compound; symmetry; case; functional; result; observed
rock-salt TiN; Fm-3m; +1.5% biaxial strain in the (001) plane; DFT (PBE); "density 5.237 g/cm³; mean distance to the nearest neighbour 2.111 Å; shortest distance from Ti to its first shell of neighbours 2.111 Å; longest distance from Ti to its first shell of neighbours 2.156 Å; strain normal to the (001) plane -0.592 %"; unstrained TiN (cubic, Fm-3m): density 5.4 g/cm³ (293 K)
orthorhombic Mg₃FeF₈; Cmmm; [010], [100] shear strain component = +3.6%; PBEsol+U; largest spin moment on one atom 3.811 μB; -